Simulation summary

[r²SCAN] orthorhombic La2Cd3Sn3 [#47]: Fermi-level density of states = 0.48 per eV per atom
[r²SCAN] monoclinic Hf4NiCuSb2 [#6]: Fermi-level density of states = 0.63 per eV per atom
[r²SCAN] Ba2Fe4CP3 [Amm2]: Fermi-level density of states = 0.33 per eV per atom
[r²SCAN] hexagonal Nb2Mn3Ir [#194]: Fermi-level density of states = 0.64 per eV per atom
[r²SCAN] rhombohedral Pd2CuAg [#160]: Fermi-level density of states = 0.48 per eV per atom
[r²SCAN] tetragonal Fe3Rh12Pt [#123]: Fermi-level density of states = 1.01 per eV per atom
[r2SCAN+rVV10] monoclinic Ba4AgTlI2 [#10]: Fermi-level density of states = 0.54 per eV per atom
[r²SCAN] tetragonal DyRh2B2C [#139]: Fermi-level density of states = 0.33 per eV per atom
[r²SCAN] Tm-124 (Ba2TmCu4O8): Fermi-level density of states = 0.15 per eV per atom
[r²SCAN] monoclinic Ag3Au4Zn2 [#12]: Fermi-level density of states = 0.24 per eV per atom
[r²SCAN] tetragonal LaNi2GaP [#129]: Fermi-level density of states = 0.57 per eV per atom
[r²SCAN] tetragonal FePd2Au [#123]: Fermi-level density of states = 0.32 per eV per atom
[r²SCAN] monoclinic Y2V4Al3C3 [#15]: Fermi-level density of states = 0.65 per eV per atom
[r²SCAN] rhombohedral ZrWAl [#166]: Fermi-level density of states = 0.49 per eV per atom
[r²SCAN] rhombohedral Cr6GaAs [#148]: Fermi-level density of states = 0.21 per eV per atom
[r²SCAN] tetragonal La2CoZnN [#123]: Fermi-level density of states = 0.49 per eV per atom